Computed values

Q: What does HSE06+D3 give for monoclinic NbV3O10 [Pm]?
A: The ΔE_mix vs. P21/m V2O5 and P21/m Nb2O5 is 5.807 meV/atom.

Task: estimate the DFT (r2SCAN) result for a chlorine-on-selenium substitution in monoclinic Sc4BiTe2Se [P2/m] (1 in 4).
Answer: near-Fermi-level density of states (DOS, window half-width ≈ 0.4 eV) 0.590 states/eV per atom

Q: What does hybrid DFT (HSE06) give for orthorhombic Au6Sn2Bi3Sb [Amm2]?
A: The V/N is 24 Å³/atom.

Q: What does hybrid DFT (HSE06) give for a (100) film of Na3CrO4 (about 10 Å thick (on the ordered crystal's own axes), with Se for the outermost O)?
A: The net magnetization is 0.1 μ_B/atom.

Task: estimate the r2SCAN+rVV10 result for trigonal NbMo3Se6Te2 [P3m1].
Answer: cell parameter a 3.403 Å and c 26.57 Å

Task: estimate the DFT (r2SCAN) result for a neutral fluorine vacancy defect (3-fold site) in tetragonal LiCaUF8 [I-4] (33-atom cell) (remark: doubtful: the moment doesn't fit the electron count, so bands are partly filled on this k-mesh).
Answer: total magnetic moment per cell 1.104 μB and max. atomic spin moment m_s 1.467 μB

Q: What does r2SCAN+SOC give for the hexagonal Ta3AsP2 (11-20) surface [P-6m2] (9.9 Å film)?
A: The vacuum work function is 4.3 eV.

Q: What does DFT (r2SCAN) give for the tetragonal Y5Ir4Ni (110) surface [P4/mmm] (9.4 Å film)?
A: The vacuum work function is 3.5 eV.